Computed values

At the r2SCAN-D4//ωB97X-D3(BJ) level, dissociative electron capture by CrBr to give Cr + Br⁻ in the gas phase (remark: not checked against measurements) shows a thermochemical threshold energy at 0 K of -0.05 eV.

According to r²SCAN, a Cl atom occupying an O lattice site in tetragonal rutile SnO₂ has a distance from the Cl atom to its nearest neighbour, Sn (charge +1) of 2.33 Å and a displacement of the Cl atom from the lattice site (charge +1) of 0.31 Å.